[r2SCAN meta-GGA] HgAg2GeSeS3 in Cm: electron-phonon coupling λ with 0.1 holes per atom in r2SCAN = 0.47, logarithmic mean energy of the phonons that couple with 0.1 holes per atom in r2SCAN = 6.7 meV, superconducting temperature by anisotropic theory with 0.1 holes per atom in r2SCAN = 0.7 K, superconducting temperature with 0.1 holes per atom in r2SCAN = 0.6 K
[HSE06 hybrid DFT] CaZn2(PO4)2 in P-1: calculated least direct gap = 5.94 eV